Computed values

Co3PtNi3 in P63/m, (0001) surface, 8.2 Å film | HSE06 (remark: doubtful: it includes the strain energy of another functional's geometry) | surface energy 1.3 J/m²
Au2InMg3 in P4/mmm, No. 123, (101) facet, 12.5 Å thick film | PET-MAD-S 1.6 (machine-learned potential) | surface energy 1.0 J/m²
C3Nb2V2 in C2/m, No. 12, (001) facet, 10.0 Å thick film | HSE03 (remark: doubtful: it includes the strain energy of another functional's geometry) | surface energy 2.4 J/m²
NbSi4Ti in C2/m, No. 12, (001) facet, 21.5 Å thick film | PBEsol | surface energy 1.7 J/m²
Cs3TaO4 in I-42m, (100) surface, 12.2 Å film | MACE-MPA-0 (machine-learned potential) | surface energy 0.3 J/m²
NaO4S in P-1, No. 2, (001) facet, 17.3 Å thick film | LDA (remark: doubtful: it includes the strain energy of another functional's geometry) | surface energy 0.4 J/m²
CuHfPd2 in Pmmn, No. 59, (100) facet, 4.5 Å thick film | PET-OMAD-S (machine-learned potential) | surface energy 1.6 J/m²
tetragonal YC2 in I4/mmm, (001) surface, 15.4 Å film | r²SCAN | surface energy 1.2 J/m²
rocksalt CdO, (001) facet, 21.2 Å thick film | LDA (remark: doubtful: it includes the strain energy of another functional's geometry) | surface energy 0.9 J/m²; vs measured: CdO (Fm-3m): mean surface energy 0.5 J/m² (rough surface enthalpy from heat of dissolution of powder, heat of solution calorimetry)
AuCoS2 in P2/c, (010) surface, 13.2 Å film | r2SCAN+rVV10 | surface energy 0.9 J/m²
CdMg2Te3 in Cc, No. 9, (010) facet, 13.7 Å thick film | HISS (remark: doubtful: it includes the strain energy of another functional's geometry) | surface energy 0.3 J/m²
Rb2Se5V in C2, No. 5, (001) facet, 9.8 Å thick film | r²SCAN (remark: not the ground state) | surface energy 0.3 J/m²
Mo2Ta3W2 in P-1, No. 2, (001) facet, 11.9 Å thick film | r²SCAN | surface energy 3.5 J/m²
In2GeSTe2 in I4mm, (110) surface, 11.8 Å film | MACE-MPA-0 (machine-learned potential) | surface energy 0.0 J/m²
Cs4O4Pt in C2/m, No. 12, (010) facet, 9.9 Å thick film | PBEsol | surface energy 0.4 J/m²
AuCu2Sn3 in P-3m1, No. 164, (10-10) facet, 3.6 Å thick film | r²SCAN | surface energy 0.6 J/m²
Ti2CSb in P63/mmc, (11-20) surface, 8.0 Å film | PBEsol | surface energy 1.9 J/m²
MgAg2Cu in I4/mmm, (100) surface, 6.0 Å film | HSE06 (remark: doubtful: it includes the strain energy of another functional's geometry) | surface energy 1.0 J/m²
IrScSn in P-62m, No. 189, (10-10) facet, 13.0 Å thick film | r²SCAN | surface energy 1.6 J/m²
Cu8Si in I4/mmm, No. 139, (100) facet, 11.3 Å thick film | HSE06 (remark: doubtful: it includes the strain energy of another functional's geometry) | surface energy 1.5 J/m²
Co2FeRh in I-4m2, No. 119, (100) facet, 7.2 Å thick film | r2SCAN+rVV10 (remark: doubtful: it includes the strain energy of another functional's geometry) | surface energy 2.7 J/m²
Hf2TaNbO8 in Cmm2, (100) surface, 10.2 Å film | PBEsol (remark: doubtful: a label or description may not fit the structure that was computed) | surface energy 0.8 J/m²
Ba2CuO3 in Immm, No. 71, (100) facet, 9.4 Å thick film | r²SCAN | surface energy 1.3 J/m²
KHoS2 in R-3m, (11-20) surface, 8.0 Å film | PET-OMat-S (machine-learned potential) (remark: not the ground state) | surface energy 0.6 J/m²
AlCo2Ni in I-4m2, No. 119, (100) facet, 7.3 Å thick film | mBEEF (remark: doubtful: it includes the strain energy of another functional's geometry) | surface energy 2.2 J/m²
CoGaGeRu in F-43m, No. 216, (110) facet, 10.4 Å thick film | PBEsol | surface energy 1.3 J/m²
As2PdZr in P4/nmm, No. 129, (100) facet, 9.7 Å thick film | PET-OMat-S (machine-learned potential) | surface energy 1.1 J/m²
FeGa2Y8 in C2/m, No. 12, (110) facet, 9.5 Å thick film | PBEsol | surface energy 1.1 J/m²
AlGa2LaPt in Imm2, No. 44, (100) facet, 8.5 Å thick film | PET-OMat-S (machine-learned potential) | surface energy 1.1 J/m²
NOZr3 in R-3, No. 148, (0001) facet, 15.6 Å thick film | r²SCAN | surface energy 1.8 J/m²
CuH2Ti2 in I4/mmm, No. 139, (100) facet, 6.2 Å thick film | PBEsol | surface energy 2.0 J/m²
Al3RuTi2 in P63/mmc, No. 194, (10-10) facet, 4.4 Å thick film | PBEsol | surface energy 1.7 J/m²